Computed values

Crystal	Symmetry	Case	Theory	Isomer shift (IS) at the Sb site relative to InSb [mm/s]	Electric quadrupole interaction parameter eQV_zz for antimony [mm/s]	V_zz at the Sb nucleus [×10²¹ V/m²]	(V_xx − V_yy)/V_zz at the Sb site
InSb(P₂O₇)₂	Pna2₁, no. 33	Sb-121 Moessbauer spectrometry	DFT-r2SCAN	9.71	-1.52	3.47	0.29
Y₆Sb₂PTe₃	C2/m, no. 12	Sb-121 Moessbauer spectrometry	r2SCAN+rVV10	1.68	-0.81	1.85	0.92
TiSb₃S₈	R-3m, no. 166	Sb-121 Moessbauer spectrometry	r2SCAN+rVV10	-2.61	1.04	-2.36	0.61
BaIr₂SnSb	P2₁/m, no. 11	Sb-121 Moessbauer spectrometry	DFT-r2SCAN	1.77	-3.66	8.35	0.30